First-principles data

rhombohedral ordered Cd0.2Hg0.2Zn0.6S (R3m) by hybrid DFT (HSE06) -> calculated bandgap energy 1.86 eV
rhombohedral HfSe2 (R-3m), at 1 gigapascals by revPBE0 -> calculated bandgap energy 1.65 eV; vs experiment: HfSe2 (P-3m1) at ambient pressure: band gap = 1.13 eV
tetragonal Al3Au4Ca (P4/mmm) by r2SCAN+D3(BJ)+SOC -> calculated bandgap energy 0.00 eV
tetragonal AgEuFTe (P4/nmm) by DFT (r2SCAN) -> calculated bandgap energy 0.37 eV
Sn2Se3 (C2/m) by HSE12s -> calculated bandgap energy 0.00 eV
orthorhombic GeHfNi (Pnma), constrained to the TiNiGe lattice by vdW-DF3-opt2 -> calculated bandgap energy 0.00 eV
rhombohedral ordered In0.25Al0.75P0.25Sb0.75 (R3m), -3% [11-20] uniaxial strain, lateral dimensions fixed by AM05 -> calculated bandgap energy 0.24 eV
monoclinic ordered Ti2Mo0.5W0.5C2 (Pm), -1.5% (001) biaxial strain by mBEEF -> calculated bandgap energy 0.00 eV
tetragonal Au2SrZn2 (I4/mmm) by hybrid DFT (HSE06) -> calculated bandgap energy 0.00 eV
Lu2SnSe (R-3m) by SCAN+rVV10 -> calculated bandgap energy 0.00 eV
cubic AgSbSn (F-43m) by OFR2 -> calculated bandgap energy 0.00 eV
orthorhombic ordered MgZn0.5Cd0.5PtO4 (Imm2) by DD-RSH-CAM -> calculated bandgap energy 3.99 eV
rhombohedral Mg2Pb2S5Sn (R3m) by optB86b-vdW -> calculated bandgap energy 0.37 eV
orthorhombic AgInSeTe (I2_12_12_1) by DFT (r2SCAN) -> calculated bandgap energy 0.44 eV
monoclinic ordered Ba2ZnSb0.5As0.5Bi (Cm) by optB88-vdW (remark: doubtful: the gap is so narrow that the bands may be crossed or inverted) -> calculated bandgap energy 0.05 eV
trigonal C2Sb2Ti3V (P3m1) by hybrid DFT (HSE06) -> calculated bandgap energy 0.00 eV
rhombohedral ordered Cs0.5RbNa1.5As (R-3m) by DFT (PBEsol) -> calculated bandgap energy 0.20 eV
cubic O2Po (Fm-3m) by hybrid DFT (HSE06) -> calculated bandgap energy 2.60 eV
rhombohedral AgGdO2 (R-3m) by DD-RSH-CAM -> calculated bandgap energy 4.56 eV
rhombohedral In2N4ScY (R-3m), uniaxial strain ∥ [0001]: +1.6% by hybrid DFT (HSE06) -> calculated bandgap energy 2.98 eV
BaCu2SiSe2Te2 (C2) by vdW-DF3-opt2 -> calculated bandgap energy 0.72 eV
tetragonal ordered NbMo2.5W0.5 (I4/mmm) by hybrid DFT (HSE06) -> calculated bandgap energy 0.00 eV
rhombohedral Ag2Cl6NaSc (R-3) by hybrid DFT (HSE06) -> calculated bandgap energy 4.59 eV
trigonal N6NbTi5 (P-3m1) by hybrid DFT (HSE06) -> calculated bandgap energy 0.00 eV